| crystal | system | theory | remark | vertical emission energy if radiative (hole capture at charge -2) [eV] | vertical photoionization energy (hole release from charge -1) [eV] |
|---|---|---|---|---|---|
| baddeleyite-type hafnium(IV) oxide | hafnium vacancy paired with tungsten at the hafnium position (V_{Hf}–W_{Hf}), net spin 1 μB at charge -1 and 0 μB at charge -2 | HISS | one charge is never the lowest (negative U); the host also self-traps holes; such values missed their lab check | 0.46 | 3.82 |